First-principles data

When the reaction Sn-O-H* + ZrCl4 → Sn-O-ZrCl3* + HCl (next cycle's ligand exchange; following O-H* + SnCl4 → O-SnCl3* + HCl and then O-SnCl3* + H2O → O-SnCl2(OH)* + HCl and then O-SnCl2(OH)* + H2O → O-SnCl(OH)2* + HCl and then O-SnCl(OH)2* + H2O → O-Sn(OH)3* + HCl; the grafted Sn is bonded to one O and one OH of the surface) on α-cristobalite SiO2(101) surface with 4.9 single silanol groups/nm² (slab area 1.63 nm² per cell) is calculated with r2SCAN+rVV10 (remark: the starting surface has a lower form), the computed gap of the thin slab with its surface states (before the step) is 4.95 eV, the computed gap of the thin slab with its surface states (at the transition state) is 4.39 eV and the computed gap of the thin slab with its surface states (after the step, with any gaseous product gone) is 4.46 eV.